DFT results

| Compound | Symmetry | Case | Theory | Remark | Result |
|---|---|---|---|---|---|
| SrPtAl2 | R-3m, rhombohedral | (11-20) surface plane, film thickness 10.8 Å | DFT (r2SCAN) | doubtful | density of electronic states g(E) within roughly 0.2 eV on either side of the Fermi level 0.601 states/eV per atom |
| CuAu-I-type PtMn | - | substitutional Cr on the Pt site (CrPt), 1 of 16 replaced | hybrid DFT (HSE06) | - | density of electronic states g(E) within roughly 0.4 eV on either side of the Fermi level 0.282 states/eV per atom; spin polarization near the Fermi level 3.32 %; total spin moment per cell 4.383 Bohr magnetons; largest single-site spin moment (m_max) 4.259 Bohr magnetons |
| NpPd3 | P6_3/mmc, hexagonal | (0001) surface plane, film thickness 7.1 Å | r²SCAN+SOC | - | computed E_g 0.0 eV |
| AlB2P3 | Pmm2, orthorhombic | neutral P-site vacancy (VP) (next to 4 B), 48-atom simulation cell, with respect to the elemental phases | hybrid DFT (HSE06) | doubtful: it includes the strain energy of another functional's geometry | formation energy E_f 5.6 eV |
| CrAsTe | P2_13, cubic | - | HISS | - | largest single-site spin moment (m_max) 3.219 Bohr magnetons |
| Ag2CdSnS2Se2 | C2, monoclinic | neutral Ag-site vacancy (VAg), 32-atom simulation cell, with respect to the elemental phases | DFT (PBEsol) | - | formation energy E_f 0.7 eV |
| TiFePt2 | I4/mmm, tetragonal | (100) surface plane, film thickness 7.7 Å | WC | doubtful | magnetic moment 0.6 Bohr magnetons per atom |
| AgCu2 | C2/m, monoclinic | neutral Cu-on-Ag antisite defect (CuAg) (12-fold site), supercell of 36 atoms | r²SCAN+SOC | - | density of electronic states g(E) within roughly 0.4 eV on either side of the Fermi level 0.295 states/eV per atom |
| LaYIn6 | P4/mmm, tetragonal | substitutional Sr on the La site (SrLa), 1 of 4 replaced | DFT (r2SCAN) | - | density of electronic states g(E) within roughly 0.4 eV on either side of the Fermi level 0.439 states/eV per atom |
| HfV2P | Cmcm, orthorhombic | neutral B interstitial (B_i), 24-atom simulation cell, with respect to the elemental phases | DFT (LDA) | doubtful: it includes the strain energy of another functional's geometry | formation energy E_f -0.5 eV |
| Mg4AgGa5 | P4/mmm | (110) surface, 8.4 Å film | hybrid DFT (HSE06) | - | density of electronic states g(E) within roughly 0.2 eV on either side of the Fermi level 0.336 states/eV per atom |
| FePt5 | P4/mmm, tetragonal | - | DFT (r2SCAN) | - | density of electronic states g(E) within roughly 0.2 eV on either side of the Fermi level 1.083 states/eV per atom; spin polarization near the Fermi level -26.40 %; largest single-site spin moment (m_max) 3.362 Bohr magnetons |
| La2SnO | - | (001) film, about 9 Å thick (on the ordered crystal's own axes) | r²SCAN+SOC | doubtful | work function φ 3.2 eV |
| Ti3Co5B2 | P4/mbm, tetragonal | neutral B-site vacancy (VB), 40-atom simulation cell, with respect to the elemental phases | DFT (r2SCAN) | doubtful | formation energy E_f 1.8 eV |
| HfMnIr2 | Pmmm, orthorhombic | neutral Hf-on-Ir antisite defect (HfIr) (site 2 of 2), 32-atom simulation cell, with respect to the elemental phases | MACE-MPA-0 (machine-learned potential) | - | formation energy E_f 1.7 eV |
| BaPt2InSn | P-1 | neutral C interstitial, 30-atom cell | rMS-RPBEl | - | density of electronic states g(E) within roughly 0.4 eV on either side of the Fermi level 0.521 states/eV per atom |
| Rh2Pt4In5Sn3 | Pm, monoclinic | - | hybrid DFT (HSE06) | - | computed E_g 0.0 eV |
| Mg2Sc2Au2AgZn | P-4m2, tetragonal | - | rMS-RPBEl | - | density of electronic states g(E) within roughly 0.4 eV on either side of the Fermi level 0.497 states/eV per atom |
| Au2AgSn | P4/mmm, tetragonal | - | r²SCAN+SOC | - | density of electronic states g(E) within roughly 0.4 eV on either side of the Fermi level 0.294 states/eV per atom |
| LaAgCdP2 | P3m1 | - | DFT (PBEsol) | - | computed largest E_g near the Fermi energy 0.620 eV; computed E_gap (HOMO-LUMO) 0.620 eV |
| Ti3InN2 | P6_3/mmc, hexagonal | neutral Ti-site vacancy (VTi) (3-fold site), 48-atom simulation cell, with respect to the elemental phases | DFT (r2SCAN) | - | formation energy E_f 2.5 eV |
| MnCoAlB2 | Amm2 | - | SevenNet-l3i5 (machine-learned potential) | - | Hill shear modulus 89.54 GPa; isotropic Young's modulus in the Voigt–Reuss–Hill (VRH) scheme 240.6 GPa; Poisson's ratio from the Hill-averaged bulk and shear moduli 0.344; polycrystalline longitudinal elastic wave velocity v_l 7.958 km/s; isotropic aggregate V_S 3.885 km/s; Θ_D (elastic) 622.5 K |
| Ba4Zn | I4/m | - | DFT (r2SCAN) | - | volume per atom 51 Å³ per atom |
| KLiS | P63/mmc | (11-20) surface, 4.2 Å film | r²SCAN+D3(BJ)-ATM | - | specific surface energy 0.6 J m-2 |